First-principles data

Crystal  Space group  Functional  Result  measured
orthorhombic UO2(NO3)2·6H2O  Cmc2_1  r²SCAN+rVV10 shifted to the HSE06 gap  refractive index extrapolated to infinite wavelength 1.61; high-frequency relative permittivity 2.59; real refractive index (589 nm) 1.63; long-wavelength Δn 0.081; birefringence at a wavelength of 589 nm 0.092; V_d 42  refractive index 1.4967 (orthorhombic, at 589 nm, 298 K)
monoclinic WHgO3F2  P2_1/m  r²SCAN shifted to the HSE06 gap  refractive index extrapolated to infinite wavelength 1.92; high-frequency relative permittivity 3.70; real refractive index (589 nm) 1.97; long-wavelength Δn 0.122; birefringence at a wavelength of 589 nm 0.137; V_d 28  -
tetragonal AlCd2AgTe4  I-42m  r²SCAN+rVV10 shifted to the HSE06 gap  refractive index extrapolated to infinite wavelength 2.70; high-frequency relative permittivity 7.27; real refractive index (589 nm) 3.07; long-wavelength Δn 0.012; birefringence at a wavelength of 589 nm 0.020; lowest photon energy with direct absorption coefficient α_dir ≥ 1 μm⁻¹ 1.93 eV  -
trigonal RhKRb2Cl6  P-3m1  r²SCAN+rVV10 shifted to the HSE06 gap  refractive index extrapolated to infinite wavelength 1.69; high-frequency relative permittivity 2.87; real refractive index (589 nm) 1.73; long-wavelength Δn 0.000; birefringence at a wavelength of 589 nm 0.002; V_d 25  -
C4H8N2NiO6  P21/c  r²SCAN+U+rVV10 shifted to the HSE06 gap  refractive index extrapolated to infinite wavelength 1.57; high-frequency relative permittivity 2.46; real refractive index (589 nm) 1.58; long-wavelength Δn 0.102; birefringence at a wavelength of 589 nm 0.107; V_d 47  -
monoclinic CaSr2I6  C2/m  r²SCAN+rVV10 shifted to the HSE06 gap  refractive index extrapolated to infinite wavelength 1.89; high-frequency relative permittivity 3.56; real refractive index (589 nm) 1.94; long-wavelength Δn 0.017; birefringence at a wavelength of 589 nm 0.019; V_d 25  -
monoclinic Ge2P2S6  Pc  r²SCAN+rVV10 shifted to the HSE06 gap  refractive index extrapolated to infinite wavelength 2.60; high-frequency relative permittivity 6.76; real refractive index (589 nm) 2.78; long-wavelength Δn 0.120; birefringence at a wavelength of 589 nm 0.165; V_d 11  -
cubic AlIrTiMg  F-43m  r²SCAN shifted to the HSE06 gap  refractive index extrapolated to infinite wavelength 4.20; high-frequency relative permittivity 17.6; real refractive index (589 nm) 6.45; lowest photon energy with direct absorption coefficient α_dir ≥ 1 μm⁻¹ 1.91 eV; computed offset of the absorption onset above the band gap 0.29 eV; lowest photon energy with direct absorption coefficient α_dir ≥ 10 μm⁻¹ 2.00 eV  -